Calculated properties

Within N12, TaSe2 in R-3m (-2.25% uniaxial strain along [11-20]) is found to have a DOS within ~0.2 eV of E_F of 0.541 states/eV per atom and a ⟨v_F⟩ of 5.040 10⁵ m/s.
Within N12, GaZnZr₆ in P6̄m2 is found to have a ΔH_f of -0.2 eV atom⁻¹.
Within PBEsol+DMFT, ilmenite-type MgMnO₃ (remark: not the ground state) is found to have a largest persistent d-electron local moment in the paramagnet of 2.959 μ_B and a maximum equal-time d-shell moment of 3.158 μ_B.
LaLu₃O₆ in R3 was studied in PBEsol (remark: without LO-TO splitting), where its top zone-centre optical mode equals 609 cm-1.
In3Ga3Sb4As2 in P3m1 was studied in LDA (remark: doubtful: it includes the strain energy of another functional's geometry), where its ΔH_f equals -0.1 eV atom⁻¹.
Al₂Ni₃PdTi₂ in P4̄m2 was studied in PBEsol, where its cell volume per atom equals 13 Å³/atom.
HfTiB4 in P6/mmm was studied in LDA, where its DOS within ~0.2 eV of E_F equals 0.121 states/eV per atom.
Within r2SCAN+D3(BJ)-ATM, Ca₃CdO₄ in Pmmm (ε_biax = -1.5% in the (001) plane) (remark: without LO-TO splitting) is found to have a top zone-centre optical mode of 474 cm-1.
ordered Sn₀.₁₂₅Si₀.₈₇₅ in P4̄m2 (ε_biax = +1% in the (001) plane) was studied in TPSS, where its cell volume per atom equals 22 Å³/atom.
ordered PbS₀.₅Se₀.₂₅Te₀.₂₅ in P4mm was studied in SCAN+rVV10, where its cell volume per atom equals 29 Å³/atom.
Within LDA+U, Bi₂O₁₁Ti₄ in C2/m (ε_biax = -1% in the (001) plane) is found to have a calculated band gap E_g of 2.4 eV. In the lab, unstrained Bi2O11Ti4 (monoclinic, C2/c) shows an optical gap of 3.24 eV (powder, UV-Vis diffuse reflectance).
B₂FeInO₆ in R3̄ (uniaxial strain ∥ [112̄0]: -1%) was studied in r2SCAN+rVV10 (remark: not the ground state), where its max. atomic spin moment m_s equals 4.127 μ_B.
AuYTe2 in R3m was studied in vdW-DF-C09, where its DOS within ~0.2 eV of E_F equals 0.560 states/eV per atom and its ⟨v_F⟩ equals 1.960 10⁵ m/s.
Al₂Nb in P6/mmm was studied in LDA, where its lowest q = 0 optical phonon frequency ν_opt (minus sign if imaginary) equals 107.9 cm-1.
Within PET-OMat-S (machine-learned potential), Al₄Pd₂Zn in Cmmm is found to have a lowest q = 0 optical phonon frequency ν_opt (minus sign if imaginary) of 94.77 cm-1.
Within MACE-MPA-0 (machine-learned potential), BaHf₂LaO₅ in P4/mmm is found to have a lowest q = 0 optical phonon frequency ν_opt (minus sign if imaginary) of 73.71 cm-1.
TiPdAu in I4mm was studied in LDA, where its ΔH_f equals -0.7 eV atom⁻¹.
Within PET-OMAD-S+D3(BJ) (machine-learned potential), AsGaGeTe in P3m1 (remark: doubtful: it relaxed to a cell whose proportions differ from the given one's by over 8%) is found to have a cell volume per atom of 24 Å³/atom.
InSc₂Zn in P4/mmm was studied in HSE06, where its θ_D from elastic constants equals 349.3 K.
Within PBEsol, FeNiPt in I4mm (remark: without LO-TO splitting) is found to have a top zone-centre optical mode of 285 cm-1.
Within rVV10, ordered Mo₀.₅W₀.₅Se₁.₇₅S₀.₂₅ in Cm (uniaxial strain ∥ [001]: -1%) (remark: without LO-TO splitting) is found to have a top zone-centre optical mode of 386 cm-1.
Within MACE-MPA-0 (machine-learned potential), CoFe₃Mn₂ in P4/mmm is found to have an elastic stiffness constant C44 of 124.6 GPa, a polycrystalline Poisson's ratio ν (Hill average) of 0.246, a polycrystalline longitudinal sound velocity of 5.010 km/s, a polycrystalline transverse sound velocity of 2.907 km/s and a θ_D from elastic constants of 430.3 K.
Within HISS, wurtzite BP (uniaxial strain ∥ [0001]: -3.6%) is found to have a calculated band gap E_g of 2.0 eV. Experimentally, unstrained BP (zinc blende, F-43m) has a band gap of 2.0 eV.
Within LC-ωPBE, Mo₂O₈Zr in C2/c (uniaxial strain ∥ [001]: -1.5%) is found to have a calculated band gap E_g of 9.8 eV.